Computed values

HSE06 run on TlInRuH6 (P312, No. 149) (remark: without LO-TO splitting) finished: highest optical phonon frequency at Γ = 1874 1/cm
PBEsol run on CaMgSF2 (P4mm) finished: bulk modulus K = 73 GPa
SOGGA run on BSi2As (I-42d, No. 122), +1.5% biaxial strain in the (001) plane (remark: without LO-TO splitting) finished: highest optical phonon frequency at Γ = 734 1/cm
HSE06 run on TiAu2Cu (P4/mmm, No. 123) finished: formation energy per atom = -0.3 eV per atom